Simulation summary

At the RPBE + transition-state theory with a kT/h prefactor level, a threefold As with two Ga and one As neighbour, carrying a dangling bond, near the interface of Al2O3 on As-terminated GaAs(001) (1.6 Å into the GaAs from interface 2, the lower As-terminated (001) face of GaAs against Al2O3, total charge 0, reaction: As-H → H in one of that atom's back bonds) (remark: one path at one site in one model; the bonds that change differ from those named; not checked against measurements) shows a common logarithm of the zero-point-corrected back-reaction rate in s⁻¹ at 125 °C of 1.5 and a common logarithm of the zero-point-corrected back-reaction rate in s⁻¹ at 400 °C of 6.4.
At the r2SCAN + transition-state theory with a kT/h prefactor level, a Ge3≡Ge• dangling bond near the Al2O3/Ge(001) interface (0.6 Å into the Ge from interface 2, the lower (001) face of Ge against Al2O3, total charge -1, reaction: Ge-H + H in a bond of the channel → bare Ge + H2) (remark: one path at one site in one model; the bonds that change differ from those named; the products have a lower arrangement; not checked against measurements) shows a common logarithm of the zero-point-corrected back-reaction rate in s⁻¹ at 125 °C of 0.0 and a common logarithm of the zero-point-corrected back-reaction rate in s⁻¹ at 400 °C of 5.5.
According to HISS + transition-state theory with a kT/h prefactor, a Si dangling bond (backed by three O) near the interface of SiO2 on the polar faces of 4H-SiC (4.6 Å into the amorphous SiO2 from interface 1, the Si face, (0001), of 4H-SiC against SiO2, total charge 0, reaction: Si• + H2S → Si-SH + H) (remark: one path at one site in one model; an end point may not be fully relaxed; not checked against measurements) has a common logarithm of the zero-point-corrected back-reaction rate in s⁻¹ at 125 °C of 10.9 and a common logarithm of the zero-point-corrected back-reaction rate in s⁻¹ at 400 °C of 12.0.
At the RPBE + transition-state theory with a kT/h prefactor level, a Ge•(Si₂Ge) dangling bond near the relaxed Si0.75Ge0.25(001)/SiO2 boundary (0.9 Å into the Si0.75Ge0.25 from interface 1, total charge 0, reaction: Ge-H → bare Ge + H in a nearby bond) (remark: one path at one site in one model; the products have a lower arrangement; the same calculation in HSE06 missed its lab check) shows a common logarithm of the zero-point-corrected back-reaction rate in s⁻¹ at 125 °C of 10.9 and a common logarithm of the zero-point-corrected back-reaction rate in s⁻¹ at 400 °C of 11.9.
According to HISS + transition-state theory with a kT/h prefactor, a regular Ga-O bond near the interface of Al2SiO5 on GaN(0001) (0.1 Å into the amorphous Al2SiO5 from interface 1, the Ga face, (0001), of GaN against Al2SiO5, total charge 0, reaction: Ga-O + H2 → Ga-H + H-O) (remark: one path at one site in one model; the products have a lower arrangement; not checked against measurements) has a common logarithm of the zero-point-corrected back-reaction rate in s⁻¹ at 125 °C of 8.9 and a common logarithm of the zero-point-corrected back-reaction rate in s⁻¹ at 400 °C of 10.8.
According to r2SCAN+rVV10 + transition-state theory with a kT/h prefactor, the oxygen vacancy near the interface of a HfO2/SiO2 bilayer on (001)-oriented Si0.75Ge0.25 strained to the lattice parameter of Si (2.6 Å into the amorphous SiO2 from interface 1, the upper (001) face of Si0.75Ge0.25 against SiO2, total charge 0, reaction: among the atoms of Si-Si + HF, a step that breaks F-H and forms Hf-O, O-Hf, Si-H and Si-F) (remark: one path at one site in one model; a more direct path may be much lower; not checked against measurements) has a common logarithm of the zero-point-corrected back-reaction rate in s⁻¹ at 125 °C of -41.4 and a common logarithm of the zero-point-corrected back-reaction rate in s⁻¹ at 400 °C of -19.0.
According to HISS + transition-state theory with a kT/h prefactor, V_O close to an interface of Si(001)/SiO2/Al-doped HfO2 (0.8 Å into the amorphous SiO2 from interface 2, the first interface of SiO2 with HfO2, total charge +1, reaction: among the atoms of Si-H-Si, a step that breaks Si-H, O-Si and Hf-O and forms Si-Si, O-Hf, O-Hf, O-H, O-Hf and O-Al) (remark: one path at one site in one model; a more direct path may be much lower; an end point may not be fully relaxed; may include a change elsewhere in the stack; the products have a lower arrangement; not checked against measurements) has a common logarithm of the zero-point-corrected back-reaction rate in s⁻¹ at 125 °C of -6.0 and a common logarithm of the zero-point-corrected back-reaction rate in s⁻¹ at 400 °C of 2.0.
According to HISS + transition-state theory with a kT/h prefactor, a Si dangling bond (backed by one Ge, one O and one Si) near the interface of HfO2/SiO2 on Si0.5Ge0.5(001) strained to Si (0.4 Å into the Si0.5Ge0.5 from interface 4, the lower (001) face of Si0.5Ge0.5 against SiO2, total charge 0, reaction: Si-H + H′2 → Si-H′ + HH′) (remark: one path at one site in one model; the products have a lower arrangement; the same calculation in HSE06 missed its lab check) has a common logarithm of the zero-point-corrected back-reaction rate in s⁻¹ at 125 °C of -9.7 and a common logarithm of the zero-point-corrected back-reaction rate in s⁻¹ at 400 °C of -0.2.
According to HSE06+D3(BJ) + transition-state theory with a kT/h prefactor, an O vacancy near the interface of amorphous SiO2 on one-layer MoS2 (3.2 Å into the amorphous SiO2 from interface 1, total charge +1, reaction: Si-H-Si → Si-Si + H on a nearby anion) (remark: one path at one site in one model; the products have a lower arrangement; not checked against measurements) has a common logarithm of the zero-point-corrected back-reaction rate in s⁻¹ at 125 °C of -8.4 and a common logarithm of the zero-point-corrected back-reaction rate in s⁻¹ at 400 °C of 0.5.
At the HSE06 + transition-state theory with a kT/h prefactor level, an O vacancy near the interface of amorphous La2O3 on amorphous HfO2 (0.5 Å into the amorphous La2O3 from interface 1, total charge +2, reaction: among the atoms of H in the O vacancy + H on a nearby anion, a step that breaks La-O, La-O, La-O, La-O, La-H, Hf-O, Hf-H and O-H and forms La-H, La-O, La-O, La-O, La-H, La-H, O-H, Hf-O and Hf-H) (remark: one path at one site in one model; a more direct path may be much lower; may include a change elsewhere in the stack; not checked against measurements) shows a common logarithm of the zero-point-corrected back-reaction rate in s⁻¹ at 125 °C of 0.4 and a common logarithm of the zero-point-corrected back-reaction rate in s⁻¹ at 400 °C of 5.7.
According to HSE06 + transition-state theory with a kT/h prefactor, an In DB (neighbors: 2 P, 1 O) near the Al2O3/InP(001) interface (In-terminated InP) (0.4 Å into the InP from interface 2, the lower cation-terminated (001) face of InP against Al2O3, total charge +1, reaction: In-H + H in a bond of the channel → bare In + H2) (remark: one path at one site in one model; the atom ends bonded to another, not bare; the bonds that change differ from those named; not checked against measurements) has a common logarithm of the zero-point-corrected back-reaction rate in s⁻¹ at 125 °C of -4.5 and a common logarithm of the zero-point-corrected back-reaction rate in s⁻¹ at 400 °C of 2.9.
According to HSE06 + transition-state theory with a kT/h prefactor, a Si dangling bond back-bonded to three O atoms near the interface of SiO2 on Si0.5Ge0.5(001) strained to Si (3.6 Å into the amorphous SiO2 from interface 2, total charge 0, reaction: Si-H + NH3 → Si-NH2 + H2) (remark: one path at one site in one model; an end point may not be fully relaxed; the products have a lower arrangement; not checked against measurements) has a common logarithm of the zero-point-corrected back-reaction rate in s⁻¹ at 125 °C of -7.8 and a common logarithm of the zero-point-corrected back-reaction rate in s⁻¹ at 400 °C of 0.9.
At the RPBE + transition-state theory with a kT/h prefactor level, a regular Si–O bond near the m-HfO2(001)/a-SiO2 interface (0.6 Å into the amorphous SiO2 from interface 1, total charge 0, reaction: Si-O + HF → Si-F + H-O) (remark: one path at one site in one model; the bonds that change differ from those named; an end point may not be fully relaxed; the path dips below its end; not checked against measurements) shows a common logarithm of the zero-point-corrected back-reaction rate in s⁻¹ at 125 °C of -0.3 and a common logarithm of the zero-point-corrected back-reaction rate in s⁻¹ at 400 °C of 5.3.
According to r2SCAN + transition-state theory with a kT/h prefactor, a Si dangling bond (backed by three Si) near the interface of HfO2 on Si(001) (0.7 Å into the Si from interface 2, the lower (001) face of Si against HfO2, total charge -1, reaction: Si-H + H in a bond of the channel → bare Si + H2) (remark: one path at one site in one model; only one step of a longer route, starting from an intermediate; the products have a lower arrangement; the same calculation in HSE06 missed its lab check) has a common logarithm of the zero-point-corrected back-reaction rate in s⁻¹ at 125 °C of 3.5 and a common logarithm of the zero-point-corrected back-reaction rate in s⁻¹ at 400 °C of 7.6.
At the HISS + transition-state theory with a kT/h prefactor level, a regular Si-O bond near the interface of SiO2 on the polar faces of Al0.25Ga0.75N (1.6 Å into the amorphous SiO2 from interface 1, the metal face, (0001), of Al0.25Ga0.75N against SiO2, total charge 0, reaction: Si-O + H2O → Si-OH + H-O) (remark: one path at one site in one model; may include a change elsewhere in the stack; not checked against measurements) shows a common logarithm of the zero-point-corrected back-reaction rate in s⁻¹ at 125 °C of -27.0 and a common logarithm of the zero-point-corrected back-reaction rate in s⁻¹ at 400 °C of -10.4.
According to HISS + transition-state theory with a kT/h prefactor, the •Si≡O3 defect near the SiO2/Si(110) interface (4.3 Å into the amorphous SiO2 from interface 2, total charge 0, reaction: Si-H + HF → Si-F + H2) (remark: one path at one site in one model; not checked against measurements) has a common logarithm of the zero-point-corrected back-reaction rate in s⁻¹ at 125 °C of -22.7 and a common logarithm of the zero-point-corrected back-reaction rate in s⁻¹ at 400 °C of -7.9.